[PET-MAD-S 1.6 (machine-learned potential)] ZnSnF6 in R-3: ΔE_f = -2.33 eV atom⁻¹
[r2SCAN] ordered GeS1.5Se0.25Te0.25 in R3m: ΔE_f = -0.17 eV atom⁻¹
[PET-OMat-S (machine-learned potential)] Hf4CuN2S in P-6m2: ΔE_f = -1.23 eV atom⁻¹
[r²SCAN+rVV10] Na2GeMoN4 in I-4: ΔE_f = -0.48 eV atom⁻¹
[WC] ZnInGaSe4 in I-4: ΔE_f = -0.59 eV atom⁻¹
[PBEsol] Mg3Hg2Se5 in I-4m2: ΔE_f = -0.80 eV atom⁻¹
[PBEsol] PtAg8 in I4/mmm: ΔE_f = 0.00 eV atom⁻¹
[r2SCAN] BaYB2O6 in R-3: ΔE_f = -2.93 eV atom⁻¹
[SCAN] ordered In0.25Al0.75P0.75As0.25 in R3m (remark: doubtful: it includes the strain energy of another functional's geometry): ΔE_f = -0.59 eV atom⁻¹
[r²SCAN+D3(BJ)-ATM] ZnGa2Se2Te2 in P1 (remark: doubtful: it includes the strain energy of another functional's geometry): ΔE_f = -0.59 eV atom⁻¹
[BLYP] TaPdCu4 in F-43m: ΔE_f = -0.07 eV atom⁻¹
[HSE06] CsTlK2I4 in P2/m: ΔE_f = -1.48 eV atom⁻¹
[vdW-DF2] Be2Zn3CdSe2Te4 in C2: ΔE_f = -0.50 eV atom⁻¹
[r2SCAN] Mg3MnFe2Pt6 in Cmmm (remark: not the ground state): ΔE_f = -0.66 eV atom⁻¹
[OFR2] BaSrAgAuO4 in P-1: ΔE_f = -1.56 eV atom⁻¹
[PET-OMAD-S (machine-learned potential)] Ta3Mo in Immm: ΔE_f = -0.12 eV atom⁻¹
[PBEsol] SrAgZn2In in Imm2: ΔE_f = -0.24 eV atom⁻¹
[r²SCAN+rVV10] B2 TiAl (remark: doubtful: it includes the strain energy of another functional's geometry): ΔE_f = -0.31 eV atom⁻¹; vs expt.: TiAl (P4/mmm): formation enthalpy = -75 kJ/mol (298 K)
[PBEsol] Sn6STe5 in P-3m1: ΔE_f = -0.31 eV atom⁻¹
[r²SCAN+D3(BJ)-ATM] Ti2VC2Si in P-6m2: ΔE_f = -0.87 eV atom⁻¹
[LDA] SrYCd4 in I-4m2: ΔE_f = -0.21 eV atom⁻¹
[r2SCAN] Mg2Cd3ZnTe6 in P-4m2: ΔE_f = -0.72 eV atom⁻¹
[rVV10] ZnTlAlSe3Te in P1 (remark: doubtful: it includes the strain energy of another functional's geometry): ΔE_f = -0.47 eV atom⁻¹
[PBEsol] VW3N4 in Amm2: ΔE_f = -0.61 eV atom⁻¹